Computed values

HSE06+SOC gives an AlP/Al0.625Ga0.375As0.5P0.5 heterostructure, pseudomorphic on AlP(001) a conduction band offset of Al0.625Ga0.375As0.5P0.5 with respect to AlP of 0.257 eV, a valence band offset of AlP with respect to Al0.625Ga0.375As0.5P0.5 of -0.614 eV, a computed E_g(AlP) of 2.250 eV and a computed E_g(Al0.625Ga0.375As0.5P0.5) of 1.893 eV.